gaseous Hf(SH)3 (name: tris(sulfanyl)hafnium) was studied in binary-encounter-Bethe (BEB) theory on G0W0 levels//ωB97X-D3(BJ) (remark: not checked against measurements), where its total electron-impact ionization cross section at 50 eV equals 17.7 Å², its total electron-impact ionization cross section at 70 eV equals 17.8 Å², its total electron-impact ionization cross section at 100 eV equals 16.5 Å², its total electron-impact ionization cross section at 200 eV equals 12.3 Å², its total electron-impact ionization cross section at 500 eV equals 6.87 Å² and its total electron-impact ionization cross section at 1000 eV equals 4.09 Å².
gaseous MgCl(NEt2) (name: chloro(diethylamido)magnesium) was studied in binary-encounter-Bethe (BEB) theory on G0W0 levels//ωB97X-D3(BJ) (remark: not checked against measurements), where its total electron-impact ionization cross section at 50 eV equals 19.8 Å², its total electron-impact ionization cross section at 70 eV equals 20.6 Å², its total electron-impact ionization cross section at 100 eV equals 19.7 Å², its total electron-impact ionization cross section at 200 eV equals 15.3 Å², its total electron-impact ionization cross section at 500 eV equals 8.78 Å² and its total electron-impact ionization cross section at 1000 eV equals 5.28 Å².
Within binary-encounter-Bethe (BEB) theory on G0W0 levels//ωB97X-D3(BJ), gaseous W(CO)4(OH2) (name: aquatetracarbonyltungsten) (remark: not checked against measurements) is found to have a total electron-impact ionization cross section at 50 eV of 20.4 Å², a total electron-impact ionization cross section at 70 eV of 22.0 Å², a total electron-impact ionization cross section at 100 eV of 21.8 Å², a total electron-impact ionization cross section at 200 eV of 18.0 Å², a total electron-impact ionization cross section at 500 eV of 11.0 Å² and a total electron-impact ionization cross section at 1000 eV of 6.76 Å².
gaseous CI3 (name: triiodomethyl radical) was studied in binary-encounter-Bethe (BEB) theory on G0W0 levels//ωB97X-D3(BJ) (remark: not checked against measurements), where its total electron-impact ionization cross section at 50 eV equals 18.7 Å², its total electron-impact ionization cross section at 70 eV equals 18.3 Å², its total electron-impact ionization cross section at 100 eV equals 16.7 Å², its total electron-impact ionization cross section at 200 eV equals 12.1 Å², its total electron-impact ionization cross section at 500 eV equals 6.62 Å² and its total electron-impact ionization cross section at 1000 eV equals 3.90 Å².
gaseous Ti(OtBu)2 (name: bis(tert-butoxo)titanium) was studied in binary-encounter-Bethe (BEB) theory on G0W0 levels//ωB97X-D3(BJ) (remark: not checked against measurements), where its total electron-impact ionization cross section at 50 eV equals 29.8 Å², its total electron-impact ionization cross section at 70 eV equals 31.7 Å², its total electron-impact ionization cross section at 100 eV equals 31.0 Å², its total electron-impact ionization cross section at 200 eV equals 24.8 Å², its total electron-impact ionization cross section at 500 eV equals 14.7 Å² and its total electron-impact ionization cross section at 1000 eV equals 8.93 Å².
Within binary-encounter-Bethe (BEB) theory on G0W0 levels//ωB97X-D3(BJ), gaseous Mo(cod)(CO) (name: carbonyl(1,5-cyclooctadiene)molybdenum) (remark: not checked against measurements) is found to have a total electron-impact ionization cross section at 50 eV of 32.0 Å², a total electron-impact ionization cross section at 70 eV of 33.2 Å², a total electron-impact ionization cross section at 100 eV of 32.0 Å², a total electron-impact ionization cross section at 200 eV of 25.1 Å², a total electron-impact ionization cross section at 500 eV of 14.6 Å² and a total electron-impact ionization cross section at 1000 eV of 8.83 Å².
Within binary-encounter-Bethe (BEB) theory on G0W0 levels//ωB97X-D3(BJ), gaseous TaH3 (name: tantalum trihydride) (remark: not checked against measurements) is found to have a total electron-impact ionization cross section at 50 eV of 7.65 Å², a total electron-impact ionization cross section at 70 eV of 7.60 Å², a total electron-impact ionization cross section at 100 eV of 7.06 Å², a total electron-impact ionization cross section at 200 eV of 5.29 Å², a total electron-impact ionization cross section at 500 eV of 2.99 Å² and a total electron-impact ionization cross section at 1000 eV of 1.79 Å².
gaseous La(allyl)3 (name: tris(allyl)lanthanum) was studied in binary-encounter-Bethe (BEB) theory on Hartree-Fock orbitals with an ωB97M-V threshold (remark: not checked against measurements), where its total electron-impact ionization cross section at 50 eV equals 27.1 Å², its total electron-impact ionization cross section at 70 eV equals 28.2 Å², its total electron-impact ionization cross section at 100 eV equals 27.1 Å², its total electron-impact ionization cross section at 200 eV equals 21.1 Å², its total electron-impact ionization cross section at 500 eV equals 12.2 Å² and its total electron-impact ionization cross section at 1000 eV equals 7.36 Å².
Within binary-encounter-Bethe (BEB) theory on G0W0 levels//ωB97X-D3(BJ), gaseous Si(NH2)(OMe)2 (name: amidodimethoxosilicon) (remark: not checked against measurements) is found to have a total electron-impact ionization cross section at 50 eV of 14.3 Å², a total electron-impact ionization cross section at 70 eV of 15.4 Å², a total electron-impact ionization cross section at 100 eV of 15.2 Å², a total electron-impact ionization cross section at 200 eV of 12.3 Å², a total electron-impact ionization cross section at 500 eV of 7.33 Å² and a total electron-impact ionization cross section at 1000 eV of 4.47 Å².
gaseous Cu(acac)(OH2) (name: (acetylacetonato)(aqua)copper) was studied in binary-encounter-Bethe (BEB) theory on G0W0 levels//ωB97X-D3(BJ) (remark: not checked against measurements), where its total electron-impact ionization cross section at 50 eV equals 20.8 Å², its total electron-impact ionization cross section at 70 eV equals 22.7 Å², its total electron-impact ionization cross section at 100 eV equals 23.0 Å², its total electron-impact ionization cross section at 200 eV equals 19.7 Å², its total electron-impact ionization cross section at 500 eV equals 12.5 Å² and its total electron-impact ionization cross section at 1000 eV equals 7.90 Å².
Within binary-encounter-Bethe (BEB) theory on G0W0 levels//ωB97X-D3(BJ), gaseous HfCl2(OtBu) (name: (tert-butoxo)dichlorohafnium) (remark: not checked against measurements) is found to have a total electron-impact ionization cross section at 50 eV of 23.2 Å², a total electron-impact ionization cross section at 70 eV of 24.4 Å², a total electron-impact ionization cross section at 100 eV of 23.6 Å², a total electron-impact ionization cross section at 200 eV of 18.6 Å², a total electron-impact ionization cross section at 500 eV of 10.8 Å² and a total electron-impact ionization cross section at 1000 eV of 6.55 Å².
Within binary-encounter-Bethe (BEB) theory on G0W0 levels//ωB97X-D3(BJ), gaseous OsBr (name: osmium monobromide) (remark: not checked against measurements) is found to have a total electron-impact ionization cross section at 50 eV of 12.0 Å², a total electron-impact ionization cross section at 70 eV of 12.1 Å², a total electron-impact ionization cross section at 100 eV of 11.3 Å², a total electron-impact ionization cross section at 200 eV of 8.62 Å², a total electron-impact ionization cross section at 500 eV of 4.92 Å² and a total electron-impact ionization cross section at 1000 eV of 2.95 Å².